DFT results

Formula, Symmetry, Method, Elastic tensor component C44 [GPa], Elastic tensor component C55 [GPa], Elastic tensor component C66 [GPa], Elastic tensor component C15 [GPa], Elastic tensor component C25 [GPa], Elastic tensor component C35 [GPa]
NaLaCoWO6, P21, r²SCAN+U and HSE06, 65.4, 63.0, 62.6, 4.2, -1.2, 5.1